{"formula": "ordered Rb0.5K0.5CuH2", "sg": "No. 216", "xc": "PBEsol", "conduction-band effective mass [mₑ]": 0.23}
{"formula": "Ga2SSe2", "sg": "No. 12", "xc": "r2SCAN", "conduction-band effective mass [mₑ]": 0.42}
{"formula": "strontium dicarbide", "sg": "No. 12", "xc": "PBEsol", "conduction-band effective mass [mₑ]": 0.53}
{"formula": "Rb3ClBr2", "sg": "P-3m1", "xc": "LDA", "conduction-band effective mass [mₑ]": 0.36}
{"formula": "C2H6Cd", "sg": "No. 14", "case": "+2.25% shear strain between [010] and [100]", "xc": "rVV10", "conduction-band effective mass [mₑ]": 0.89}
{"formula": "Rb2SrCaAsP", "sg": "Pm", "case": "+1.5% uniaxial strain along [100]", "xc": "r2SCAN", "conduction-band effective mass [mₑ]": 0.27}
{"formula": "lithium silver oxide Li5AgO4", "sg": "No. 12", "xc": "PBEsol+D3", "conduction-band effective mass [mₑ]": 0.95}
{"formula": "barium strontium mercury oxide Ba2SrHgO4", "sg": "No. 10", "xc": "PBEsol", "conduction-band effective mass [mₑ]": 0.37}
{"formula": "6H-silicon carbide", "case": "+1.8% shear strain between [11-20] and [1-100]", "xc": "TM", "conduction-band effective mass [mₑ]": 0.49, "expt.": "unstrained SiC (6H, P63mc): electron mass = 0.69 m_e"}
{"formula": "barium orthovanadate", "sg": "No. 166", "xc": "PBEsol", "conduction-band effective mass [mₑ]": 1.95}
{"formula": "CuNa2AsO4", "sg": "No. 1", "case": "on the lattice of Ag2CuAsO4", "xc": "PBEsol", "conduction-band effective mass [mₑ]": 0.57}
{"formula": "ordered SrSe0.5Te0.5", "sg": "No. 129", "xc": "HSE06", "conduction-band effective mass [mₑ]": 0.22}
{"formula": "Cd3GeS3Te", "sg": "No. 38", "case": "-4.5% biaxial strain in the (001) plane, other dimensions held", "xc": "PBEsol", "conduction-band effective mass [mₑ]": 0.28}
{"formula": "Ba2SeH2", "sg": "No. 139", "case": "-1.6% uniaxial strain along [100]", "xc": "PBEsol", "conduction-band effective mass [mₑ]": 0.45}
{"formula": "Pb5Ge3O8", "sg": "No. 107", "xc": "PBEsol", "conduction-band effective mass [mₑ]": 0.30}
{"formula": "ordered MoSSe0.5Te0.5", "case": "2D slab, +0.8% biaxial strain in its plane", "xc": "HSE12s", "conduction-band effective mass [mₑ]": 0.45}